Computed values

## Pd6Al5 in #71, (001) slab, 12.9 Å thick film
DFT (PBEsol) results
N(E) within ~0.2 eV of E_F: 0.388 states/eV per atom

## Ba5SnS6 in C2/m, (010) surface, 19.9 Å film
r²SCAN+SOC results
IP: 3.1 eV

## W4CoCuAl10 in P4/mmm, Re substituting for W (next to 8 Al and 4 Cu), 25% Re
HSE06 hybrid DFT results
N(E) within ~0.4 eV of E_F: 0.116 states/eV per atom
spin polarization ratio near the Fermi energy: -0.62 %
net spin magnetic moment per cell: 3.035 Bohr magnetons
max. atomic spin moment m_s: 2.010 Bohr magnetons

## Ru9Ir5 in #156, Cu_Ir (site 2 of 5), doped with 20% copper
HSE12s results
N(E) within ~0.4 eV of E_F: 0.667 states/eV per atom

## NaO2Cl in #15
HSE12 results
calculated energy band gap: 5.0 eV

## In6N2PAs3 in #1, neutral P_As (site 2 of 3), supercell size: 24 atoms
PBEsol+D3(BJ) results
calculated HOMO-LUMO energy gap ΔE_HL: 0.000 eV

## SrCaSn in F-43m, (110) surface, 8.2 Å film
TASK results
calculated energy band gap: 1.2 eV

## Mg3Y3PtPd2 in #189, (10-10) slab, 6.3 Å thick film
MS-PBEl results
remark: doubtful: it includes the strain energy of another functional's geometry
E_surf: 1.2 J/m2

## W3ReS2Se6 in Pm, neutral Se vacancy (site 1 of 6), 24-atom cell, from the pure elements
HSE06 hybrid DFT results
remark: doubtful: it includes the strain energy of another functional's geometry
energy of formation: 2.9 eV

## SnO in #19, (010) slab, 8.2 Å thick film
EV93 results
IP: 4.8 eV
measured: SnO (P4/nmm): ionisation energy 4.65 eV (film, p-type, measured in air, photoelectron spectroscopy in air)

## TaPtCuZn in F-43m, (110) surface, 8.7 Å film
AM05 results
remark: doubtful: it includes the strain energy of another functional's geometry
E_surf: 2.4 J/m2

## Sr2FeTaO6 in #225, F_O, 1-in-24 replacement
HSE06 hybrid DFT results
remark: not the ground state
net spin magnetic moment per cell: 19 Bohr magnetons

## RuIr3 in #139, Pt_Ir (site 2 of 2), 1-in-24 replacement
rVV10 results
remark: doubtful: it includes the strain energy of another functional's geometry
substitution energy E_sub: 0.3 eV

## Pu2Pd2In in P4/mbm, (101) surface, 5.2 Å film
DFT-LDA results
remark: not the ground state
magnetization M: 2.3 μ_B/atom

## La6Te3SeS2 in C2/m
HSE06 hybrid DFT results
remark: doubtful: it includes the strain energy of another functional's geometry
ΔE_f: -2.1 eV/atom

## MgMn2O8, Re_Mn in a sheet, 1-in-6 replacement
r²SCAN+rVV10 results
remark: doubtful
electron affinity: 6.6 eV

## MgBeSn2P4 in I-4, In substituting for Mg, 1 in 4
DFT-LDA results
remark: doubtful: it includes the strain energy of another functional's geometry
substitution energy E_sub: 1.2 eV

## LuInO3 in #62, Al_In, 1-in-8 replacement
TM results
calculated largest gap near E_F: 2.862 eV
calculated HOMO-LUMO energy gap ΔE_HL: 2.862 eV

## Mg4PtSi2 in #166, (11-20) slab, 4.4 Å thick film
optB88-vdW results
work function φ: 3.4 eV

## Ni2ZrGe2 in #129, (100) slab, 5.7 Å thick film
r²SCAN+rVV10 results
work function φ: 4.4 eV

## Cd3STe2 in P3m1, (11-20) surface, 6.6 Å film
r²SCAN+D3(BJ)-ATM results
electron affinity: 3.7 eV

## SrWO4 in #15, Ag_W, 1-in-4 replacement
RS-DDH results
calculated largest gap near E_F: 3.768 eV
calculated HOMO-LUMO energy gap ΔE_HL: 3.768 eV
net spin magnetic moment per cell: 3 Bohr magnetons
max. atomic spin moment m_s: 0.804 Bohr magnetons

## CaCoNi2Ga4 in #166, (11-20) slab, 4.0 Å thick film
DFT (PBEsol) results
E_surf: 1.4 J/m2

## GaAl6As6Sb in #8, neutral Al_As (site 2 of 6), supercell size: 42 atoms
DFT (PBEsol) results
remark: doubtful: the moment doesn't fit the electron count, so bands are partly filled on this k-mesh
net spin magnetic moment per cell: 0.835 Bohr magnetons
max. atomic spin moment m_s: 0.129 Bohr magnetons

## Sn2SSe in #26, 2D form, 2-layer
HSE06@PBE results
calculated E_g (direct): 1.728 eV

## Cs2HfF4Cl2 in C2/m, neutral Cl vacancy, 36-atom cell
TM results
calculated largest gap near E_F: 4.012 eV
calculated HOMO-LUMO energy gap ΔE_HL: 0.811 eV

## U2MoWN8 in #139
HSEsol results
calculated energy band gap: 0.0 eV

## CsRbAu2O2 in Immm
DFT (PBEsol) results
low-frequency dielectric constant: 8

## Ca2Pd2Au3 in #12
r2SCAN meta-GGA results
shortest interatomic distance: 2.710 Å

## Fe2Si in P-3m1, Cr substituting for Fe (next to 3 Fe and 5 Si), 1 in 24
DFT (PBEsol) results
remark: doubtful
N(E) within ~0.4 eV of E_F: 0.701 states/eV per atom
spin polarization ratio near the Fermi energy: 22.27 %
net spin magnetic moment per cell: 22 Bohr magnetons
max. atomic spin moment m_s: 2.552 Bohr magnetons

## MgHgZn2S4 in I-42m, Sb substituting for S, 1 in 16
optB88-vdW results
remark: doubtful: it includes the strain energy of another functional's geometry
substitution energy E_sub: 3.1 eV

## UV2O6 in #162, neutral Kr_i, supercell size: 27 atoms
DFT (PBEsol) results
net spin magnetic moment per cell: 10 Bohr magnetons
max. atomic spin moment m_s: 1.244 Bohr magnetons